First-principles data

Q: What does r2SCAN+rVV10 give for the neutral Te vacancy in orthorhombic InMgSbTe (Pmn2_1)?
A: The ΔM_tot per vacancy is 0.00 μ_B.

Q: What does r2SCAN+rVV10 give for a neutral S vacancy in K3Sr16Sm5SbAsS22 (Cm) (remark: 4f moments left out)?
A: The ΔM_tot per vacancy is 0.90 μ_B.